DFT results

crystal	symmetry	functional	calculated VBM–CBM gap [eV]
YNbGe	I4/mmm	r²SCAN	0.00
Ca4AsCl5	C2/m	HSE	2.55
K3CuF7	P4/mbm	HSE	0.65
Sr3Co(CN)3	P6_3/m	HSE	1.69
C6H18AsCl2NSi2	P-1	HSE	4.82
SeAtCl	P1	r²SCAN+rVV10	1.08
KNa3Zr2Se6	C2/m	r²SCAN+rVV10	1.83
VMoSb4	Cm	r²SCAN	0.00